DFT results

## YSc<sub>4</sub>InN<sub>6</sub> [Amm2]
r2SCAN results
lattice constant a: 4.616 Å
lattice constant b: 11.33 Å
lattice constant c: 6.569 Å
density: 4.522 g/cm³
mean distance to the nearest neighbour: 2.155 Å
shortest distance from In to its first shell of neighbours: 2.221 Å

## Cd<sub>3</sub>Be<sub>3</sub>SSe<sub>5</sub> [P3m1]
HSE06@PBE results
computed band gap: 1.77 eV

## RuNi2Cu2 [I4/mmm]
PBEsol results
density: 10.04 g/cm³
mean distance to the nearest neighbour: 2.466 Å
lattice constant a: 2.503 Å
lattice constant c: 18.25 Å
mean distance from the Ru site to its 12 nearest neighbours: 2.598 Å

## Co<sub>8</sub>GeSi<sub>7</sub> [Pm]
r2SCAN results
density of states within about 0.4 eV of the Fermi level: 0.302 states/eV per atom
spin polarisation near the Fermi level: -8.12 %
largest spin moment on one atom: 0.574 μB

## InC [P6<sub>3</sub>mc]
SevenNet-0 (machine-learned potential) results
lowest optical phonon at the zone centre (negative if imaginary): 50.75 cm⁻¹

## AgInS2 [R-3m]
PBEsol results
formation energy: -0.39 eV/atom

## MgHgSeTe [Pmm2]
r2SCAN+D3(BJ) results
volume: 30.6 Å³/atom

## α-Al<sub>2</sub>O<sub>3</sub>
HSE06@PBE results
computed smallest direct gap: 7.690 eV
experiment: band gap 8.8 eV (α, direct)

## WMoO<sub>6</sub> [Pmm2], +1.5% uniaxial strain parallel to [001]
GW (G0W0 from PBE) results
computed smallest direct gap: 1.438 eV

## Au<sub>3</sub>Cl<sub>2</sub>Br [I4/mmm]
PET-OMAD-S (machine-learned potential) results
remark: without LO-TO splitting
highest zone-center phonon frequency: 178 cm-1

## B20 RuSi, 6 GPa
PBE results
remark: without LO-TO splitting
highest zone-center phonon frequency: 446 cm-1

## GeSiO4 [P21212], +1.2% biaxial strain in the (100) plane
PBEsol results
volume: 8.6 Å³/atom

## GeSi<sub>2</sub> [P3m1]
PBE0 results
computed smallest direct gap: 2.471 eV

## AlN [F-43m], +1% uniaxial strain parallel to [001]
r2SCAN results
lowest optical phonon at the zone centre (negative if imaginary): 658.0 cm⁻¹
mean electronic relative permittivity: 4.262
long-wavelength refractive index (mean over directions): 2.064
birefringence (extraordinary less ordinary index): -0.001
experiment: unstrained AlN (P63mc): refractive index 2.15 (at 413.3 nm); unstrained AlN (zinc blende, F-43m): electronic permittivity 4.2

## Hf2Zr2C3N [R3m], +3% uniaxial strain along [0001]
LDA (VWN) results
density of states within about 0.2 eV of the Fermi level: 0.177 states/eV per atom

## HfZr<sub>2</sub>O<sub>6</sub> [P-3m1]
PBEsol results
hole mass (harmonic mean over directions): 0.703 m_e